Calculated properties

## hexagonal lanthanum(III) oxide, pair made of a Zr dopant on a La site and the O self-interstitial, charge 0, spin 1/2, about Cs symmetry, nucleus: La with 7 O at 2.37 to 2.71 Å, 2.55 Å from the atom with the most spin, mean of 2 alike
PBEsol on HSE06 geometries results
remark: this charge is never the stable one; the isotropic part lacks core polarization
A_iso(¹³⁹La): -10.7 MHz
b(¹³⁹La) (A∥ = a_iso + 2b): 1.08 MHz